Computed values

| crystal | space group | system | functional | remark | result |
|---|---|---|---|---|---|
| H-precovered 4H-SiC(0001) surface with bilayer steps, bare only where the reaction needs open sites | - | reaction H(g) + F* → HF(g) (abstraction by a radical) at a surface C atom at a step's edge, with an H-terminated C neighbour, 2.62 nm² supercell | transition-state theory on ωB97M-V//r2SCAN+rVV10 | r2SCAN+rVV10 missed its lab check on barriers; a barrierless path may exist | log10 of the rate of crossing the barrier in s⁻¹ (from the gas at 1 Torr, per free site, 1100 °C) 2.6; log10 of the rate of crossing the barrier in s⁻¹ (from the gas at 1 Torr, per free site, 1350 °C) 3.1; log10 of the rate of crossing the barrier in s⁻¹ (from the gas at 1 Torr, per free site, 1600 °C) 3.5 |
| amorphous 3:1:1 indium-gallium-zinc oxide | - | O atom (bonded to 3 Ga; 2.85 Å from the defect) at an O vacancy holding one H (charge +1; as H on metal; the missing O was bonded to 2 In and 2 Zn; nearest metals Zn at 1.8 Å, In at 2.2 Å, Zn at 2.6 Å, In at 3.1 Å and Ga at 3.1 Å) | r²SCAN | not checked against measurements; a learned potential made the glass; without the cell's charged background, about 0.2 eV higher per unit of positive charge; with the core hole its sign may differ | initial-state O 1s binding-energy shift (relative to its element's mean in the defect-free film) 0.72 eV; initial-state O 1s binding-energy shift (relative to the same atom without the defect) -0.02 eV |
| the (11-23)[1-100] symmetric tilt grain boundary in hcp Re | - | - | r²SCAN | this method missed its lab check | grain boundary energy 1.494 J/m²; excess volume per area 0.23 Å |
| monoclinic (P21/c) HfO2 with Si on 6.25% of the cation sites and uncompensated vacancies on 1.56% of the O sites | - | stress-free, one quasi-random Hf30Si2O63 cell | LDA | not checked against measurements | mean static permittivity (at fixed strain) 17.7; mean optical permittivity 5.00; lowest principal static permittivity (at fixed strain) 15.1; middle principal static permittivity (at fixed strain) 18.0; highest principal static permittivity (at fixed strain) 20.0 |
| gaseous BiH3⁺ | - | doublet, rearranged, cation of: bismuth trihydride | ωB97X-D3(BJ) | - | Hirshfeld charge on the Bi atom 0.81 e; least positive Hirshfeld charge on one H atom 0.00 e; most positive Hirshfeld charge on one H atom 0.10 e; Hirshfeld spin population on the Bi atom 0.95; lowest Hirshfeld spin population on one H atom 0.01; highest Hirshfeld spin population on one H atom 0.02 |
| GaInZnO$_4$ | R3m, rhombohedral | zirconium-for-gallium substitution, modeled as ordered, 1 x 10^20 defects per cm^3 of charge +1, ignoring phonon scattering by free carriers, mean over all directions | PBEsol (partly with r2SCAN force constants) + T-matrix and Boltzmann transport | the same calculation in r2SCAN missed its lab check on dopants that give free carriers; the real, disordered material conducts heat much less well | lattice thermal conductivity at 300 K (with only the defect's mass change) 23.0 W/(m K) |
| amorphous SiO2 with 4.1 OH per nm² | - | MoO2Cl2 adsorbed on a full inhibitor layer of hexamethyldisilazane (bound by SiMe3(NHSiMe3) + H* → SiC3H9* + SiC3H11N; 2.8 per nm²), 1.45 nm² cell | optB88-vdW//r2SCAN+rVV10 | not checked against measurements; one patch of a glass that a learned potential made; the slab has a lower form | molecular adsorption energy (negative if bound) -0.54 eV |
| bond scission in adsorbed SiH$_2$Cl yielding SiH$_2$* + Cl* on the Ni/Si termination of NiSi(010) (Miller indices for b < a < c) | - | - | harmonic transition-state theory on rev-vdW-DF2 | this method missed its lab check on barriers | log10 of the forward rate constant in s⁻¹ (200 °C) 12.0; log10 of the forward rate constant in s⁻¹ (300 °C) 12.0; log10 of the forward rate constant in s⁻¹ (400 °C) 12.0; log10 of the backward rate constant in s⁻¹ (300 °C, per site at unit coverages) 6.2 |
| monoclinic ZrO$_2$ | P2$_1$/c, monoclinic | titanium interstitial, ground-state configuration along the migration path | HSE | a rival form or path lies close; not checked against measurements | lowest principal value of the elastic dipole (positive if it expands the crystal) (charge +4, Fermi level at the valence band top) 5.5 eV; middle principal value of the elastic dipole (positive if it expands the crystal) (charge +4, Fermi level at the valence band top) 21.6 eV; highest principal value of the elastic dipole (positive if it expands the crystal) (charge +4, Fermi level at the valence band top) 28.8 eV |
| cyclo[CH$_2$CH$_2$CH$_2$CH$_2$CH$_2$CH$_2$] adsorbate on the Si-terminated (112) facet of tetragonal WSi$_2$ | - | - | rev-vdW-DF2 | this method missed its lab check | adsorption energy (negative if bound) -0.46 eV; formation energy (against CH4(g) and H2(g)) 3.35 eV |
| gaseous TaH5 | - | name: tantalum pentahydride | CCSD(T)//ωB97X-D3(BJ) | not checked against measurements | vertical ionization energy 11.06 eV; adiabatic ionization energy (the cation is rearranged) 8.51 eV; vertical electron affinity 1.14 eV; adiabatic electron affinity 1.37 eV; anion vertical detachment energy 1.59 eV |
| first transition state in the aqueous cleavage of the Ga-P bond of Ga(OH)2(H2O)-PH2 (a cluster model of GaP) by acid hydrolysis with H3O⁺ | - | no further explicit waters, etchant at 1 mol/L, hydrolysis; at this point: 2 H transfers | ωB97M-V/SMD//B3LYP-D4 | - | Ga-P Wiberg bond order (bond to the leaving group) 0.82; intrinsic atomic orbital charge on the central Ga 1.21 e; intrinsic atomic orbital charge on the leaving P 0.01 e |
| a single Ir adatom on W(211) | - | - | transition-state theory on r2SCAN+rVV10 with PBEsol's prefactor | this method missed its lab check on barriers; the program warned about an electronic state; the slab's magnetism may be an artefact; the prefactor is assumed, and may be tenfold off | rate per path of exchange with a surface atom (25 °C) 6.8e-20 s⁻¹; rate per path of exchange with a surface atom (100 °C) 1.4e-13 s⁻¹; rate per path of exchange with a surface atom (250 °C) 2.1e-06 s⁻¹; rate per path of exchange with a surface atom (400 °C) 0.020 s⁻¹ |
| gaseous Zn(C2H5)F | - | - | PBE0-D3(BJ) | - | dipole moment 3.00 D; HOMO energy -8.14 eV; computed HOMO-LUMO gap 7.43 eV; zero-point energy 175.4 kJ/mol; standard entropy at 298 K 320 J/(mol K) |
| CH$_2$CHCH$_2$ adsorbed on IrSi(011) with Si termination (axes b < a < c) | - | cell cross-section 1.57 nm^2 | rev-vdW-DF2 | - | work function (0.6 per nm²) 4.72 eV; mean Bader charge per adsorbate (0.6 per nm²) -1.23 e; work function (1.3 per nm²) 4.55 eV; mean Bader charge per adsorbate (1.3 per nm²) -1.24 e; work function (2.5 per nm²) 4.29 eV; mean Bader charge per adsorbate (2.5 per nm²) -1.27 e |
| electron-impact cracking of NiOBr gas to NiBr⁺ + O + 2e⁻ | - | - | ωB97M-V//ωB97X-D3(BJ) | not checked against measurements; unsure, as CCSD(T) disagrees; a ground state's spin is unsure | thermochemical threshold energy at 0 K 12.14 eV |
| fcc Al(111) with 3.6 O atoms per nm², deposited at random and annealed | - | mean of 2 samples, 111 Å² surface cell | r²SCAN | not checked against measurements; the samples are probably one ordered structure | fraction of reflected electrons that keep their in-plane wavevector 0.56; fraction of electrons reflected into another band 0.10 |
| layered hexagonal AlN doped with 4.17 cat% B, held flat | - | σ = 0, single SQS configuration, Al$_{46}$B$_2$N$_{48}$ | r2SCAN+rVV10 | - | effective coordination number of Al 4.5; mean bond length of Al 1.934 Å; effective coordination number of B 3.0; mean bond length of B 1.588 Å; effective coordination number of N 4.2; mean bond length of N 1.901 Å |
| gaseous GeMeCl3 | - | name: trichloro(methyl)germane | ωB97M-V//ωB97X-D3(BJ) | not checked against measurements | vertical ionization energy 11.46 eV; adiabatic ionization energy 10.72 eV; adiabatic electron affinity 1.26 eV; anion vertical detachment energy 3.12 eV |
| polar o-phase of ZrO$_2$ (Pca2_1) with Sn substituting 6.25% of the cations and 1.56% of the O sites left vacant without charge compensation | - | σ = 0, one Zr$_{30}$Sn$_2$O$_{63}$ SQS supercell, coherent polarization reversal with polar/spacer layer exchange | GGA-PBEsol | the same calculation in r2SCAN+rVV10 missed its lab check; real films switch at far lower fields | intrinsic coercive field from the path's steepest slope (forward) 8.9 MV/cm; intrinsic coercive field from the path's steepest slope (backward) 6.5 MV/cm |
| one Pt atom filling a single Ru vacancy 2.1 Å beneath the Al/Ru-terminated (110) facet of RuAl | - | - | BEEF-vdW on rescaled rev-vdW-DF2 geometries | the same calculation in rev-vdW-DF2 missed its lab check on pure metals | substitution energy (Pt taken from solid Pt, Ru returned to solid Ru) -1.13 eV; segregation energy (from the like site 4.2 Å deep, negative if this site is favored) 0.07 eV |
| aqueous conversion of [Sr(C3H2O4)(H2O)6] (square antiprismatic, singlet, ligand bound by 2 carboxyl O) to [Sr(C3H2O4)(H2O)6] (capped trigonal prismatic, singlet, ligand bound by 1 carboxyl O) | - | ligand, in any protonation state: malonate | ωB97M-V/SMD//B3LYP-D4 with no outer waters | not checked against measurements | standard Gibbs energy change at 25 °C 9.1 kJ/mol |
| purple plague (AuAl2) | Fm-3m | - | PBEsol + Boltzmann transport | the same calculation in r2SCAN missed its lab check | phonon-limited resistivity at 295 K 5.74 μΩ cm; phonon-limited resistivity at 373 K 7.49 μΩ cm; phonon-limited resistivity at 673 K 14.1 μΩ cm |
| Mo(NMe2)4 adsorbed on amorphous Si3N4 with 4.3 NH2 and 4.3 NH per nm² | - | undissociated, 0.86 molecules/nm² | rev-vdW-DF2//r2SCAN+rVV10 | not checked against measurements; partly dissociated, with a bond stretched by over 18%; one small patch, and a learned potential made the glass; the surface is metastable, as it has a lower form; a bond of the surface opens | adsorption energy (negative if bound) -1.04 eV |